DFT results

Formula; Symmetry; Case; Theory; Remark; Result
Sr2SnS3F2; Pnma; holes; r2SCAN + SOC; -; "maximum power factor per unit relaxation time (PF/τ) at 300 K 8.4 ×10¹⁰ W/(m K² s); maximum power factor per unit relaxation time (PF/τ) at 600 K 19 ×10¹⁰ W/(m K² s); maximum power factor per unit relaxation time (PF/τ) at 900 K 24 ×10¹⁰ W/(m K² s)"
loellingite iron diarsenide; -; holes; HSE06 + SOC; -; largest ratio of power factor to scattering time at 300 K with a thermopower of at least 100 μV/K in magnitude 24 ×10¹⁰ W/(m K² s)
Mo2Te3Se; P3m1; electrons; HSE06 + SOC; -; largest ratio of power factor to scattering time at 300 K with a thermopower of at least 100 μV/K in magnitude 16 ×10¹⁰ W/(m K² s)
orthorhombic barium metasilicate; -; electron carriers; r2SCAN + SOC; -; largest ratio of power factor to scattering time at 900 K with a thermopower of at least 100 μV/K in magnitude 14 ×10¹⁰ W/(m K² s)
monoclinic LiNb3O8 (lithium triniobate); P21/c, monoclinic; holes; r2SCAN + SOC; The holes are so heavy that they may hop rather than move in bands, which the calculation assumes; "maximum power factor per unit relaxation time (PF/τ) at 300 K 7.1 ×10¹⁰ W/(m K² s); maximum power factor per unit relaxation time (PF/τ) at 600 K 8.1 ×10¹⁰ W/(m K² s)"
monoclinic VTaO5; P21/c, monoclinic; electron carriers; HSE06; -; largest ratio of power factor to scattering time at 300 K with a thermopower of at least 100 μV/K in magnitude 4.0 ×10¹⁰ W/(m K² s)
rhombohedral NiO2 (nickel dioxide); R-3m, rhombohedral; holes; HSE06 + SOC; -; "maximum power factor per unit relaxation time (PF/τ) at 300 K 26 ×10¹⁰ W/(m K² s); maximum power factor per unit relaxation time (PF/τ) at 600 K 48 ×10¹⁰ W/(m K² s); maximum power factor per unit relaxation time (PF/τ) at 900 K 63 ×10¹⁰ W/(m K² s)"
monoclinic CaTe2O5; P21/c, monoclinic; holes; r2SCAN + SOC; The holes are so heavy that they may hop rather than move in bands, which the calculation assumes; "maximum power factor per unit relaxation time (PF/τ) at 300 K 6.3 ×10¹⁰ W/(m K² s); maximum power factor per unit relaxation time (PF/τ) at 600 K 7.7 ×10¹⁰ W/(m K² s); maximum power factor per unit relaxation time (PF/τ) at 900 K 8.4 ×10¹⁰ W/(m K² s)"